DFT results

## Gd5In3 (space group I4/mcm, no. 140)
DFT-r2SCAN results
slope of ln(magnetic moment) vs. ln(volume): 0.04
B: 51.8 GPa